compound	system	theory	remark	energy of the adsorbed products relative to the separated reactants [eV]
amorphous Al₂O₃ surface with an OH density of 7.2 nm⁻²	reaction MoOF4 → MoOF3* + F* at a full inhibitor layer of acetylacetone (enol) (bound by Hacac + OH* → C5H7O2* + H2O; 3.6 per nm²), less one molecule per cell,, surface cell area 1.11 nm²	HSE06-D3(BJ)//r²SCAN+rVV10	not checked against measurements; in the adsorbed product the ligand only bridges to the surface; one patch of a glass that a learned potential made; the slab has a lower form	-1.54